Calculated properties

ordered Sc2Se0.5Te2.5 [#166] / rev-vdW-DF2 / density 5.284 g cm⁻³ / mean nearest-neighbour (NN) spacing 2.852 Å / lattice constant a 4.038 Å / lattice constant c 59.87 Å / average distance from the Sc site to its 6 nearest neighbors 2.886 Å
TiIr2Al intermetallic [#123], at the lattice parameters of TiCo2Al / DFT (r2SCAN) / calculated band-gap energy 0.00 eV
indium gallium telluride InGaTe3 [#155] / DFT (PBEsol) / V/N 29.6 A^3/atom
O20 Ru1 Ti1 V4 W2 [#6], +2.4% strain along [001], no Poisson relaxation / DFT (PBE) / mean nearest-neighbour (NN) spacing 1.753 Å / min. O–1NN distance 1.677 Å / largest O–ligand distance in the first coordination shell 2.035 Å